At the r2SCAN level, orthorhombic Mo$_{6}$Fe$_{5}$BeB$_{6}$ (No. 31) shows a bulk modulus K of 265 GPa.
According to r2SCAN, cubic CsGeI$_{3}$ has a bulk modulus K of 21 GPa.
At the r2SCAN level, Mg2Cd3S5 (Imm2) shows a bulk modulus K of 60 GPa.
At the r2SCAN level, monoclinic MnIrB (No. 6) shows a bulk modulus K of 202 GPa.
At the r2SCAN level, hexagonal FeCo$_{4}$Pt (No. 174) shows a bulk modulus K of 204 GPa.
At the r2SCAN level, orthorhombic Zr$_{6}$MnRu$_{3}$Al$_{2}$O$_{2}$ (No. 44) shows a bulk modulus K of 171 GPa.
At the r2SCAN level, Cu4ZnS3 (C2) shows a bulk modulus K of 89 GPa.
According to r2SCAN, LuZrFe8B2 (P6/mmm) has a bulk modulus K of 160 GPa.
At the r2SCAN level, trigonal Cs$_{3}$SiH$_{3}$I$_{2}$ (No. 156) shows a bulk modulus K of 12 GPa.
At the r2SCAN level, orthorhombic Sc$_{4}$PtGa$_{3}$ (No. 38) shows a bulk modulus K of 90 GPa.
According to r2SCAN+rVV10, monoclinic TeSe$_{2}$ (No. 5) has a bulk modulus K of 22 GPa.
According to r2SCAN+rVV10, orthorhombic BiNiO$_{2}$F (No. 74) has a bulk modulus K of 121 GPa.